{"formula": "LaNiRhSbAs", "sg": "No. 129", "xc": "r²SCAN", "real part of the dielectric constant at a wavelength of 633 nm": 2.5, "imaginary part of the dielectric function at 633 nm": 19}
{"formula": "Bi3TaO7", "sg": "P-1", "xc": "GW (G0W0 from r²SCAN)", "calculated direct band gap [eV]": 4.16, "quasiparticle weight at the valence band maximum": 0.77, "quasiparticle residue at the bottom of the conduction band": 0.81, "bandgap calculated with spin–orbit coupling (SOC) [eV]": 3.56, "calculated SOC-corrected minimum direct gap [eV]": 3.66}
{"formula": "C10H8CdN2O4S", "sg": "P-421m", "xc": "r²SCAN+rVV10 shifted to the HSE06 gap", "n⊥c (λ = 589 nm)": 1.70, "refractive index along the c axis at 589 nm": 1.96}
{"formula": "YScH2Br4", "sg": "No. 187", "xc": "r²SCAN+rVV10", "E_f [eV per atom]": -1.63}